With r2SCAN+rVV10, we obtain for NMe3 adsorbed on bare Ir(111) (coverage 0.98 per nm², intact) (remark: this method missed its lab check) an Ead (negative values indicate attraction to the surface) of -1.63 eV. With r2SCAN+rVV10, we obtain for N₂H₄ on the fully Si–H terminated Si(111) surface (coverage 0.87 per nm², intact) (remark: not checked against measurements) an Ead (negative values indicate attraction to the surface) of -0.24 eV. Calculations on Si(nPr)(OMe)3 adsorbed on TiN(111), with a full layer of O in the places of the next N (coverage 0.68 per nm², intact) with rev-vdW-DF2 (remark: not checked against measurements; an idealized termination; a bond of the surface opens) yield an Ead (negative values indicate attraction to the surface) of -1.42 eV. Calculations on NO on an initially clean (100) surface of Si₀.₅Ge₀.₅ with tilted (buckled) dimers in a p(2×2) arrangement (coverage 0.82 per nm², intact) with rev-vdW-DF2//r2SCAN+rVV10 (remark: the same calculation in r2SCAN+rVV10 missed its lab check; one random arrangement of the alloy; at best metastable, as a reacted form is lower in r2SCAN+rVV10; a bond of the surface opens) yield an Ead (negative values indicate attraction to the surface) of -1.43 eV.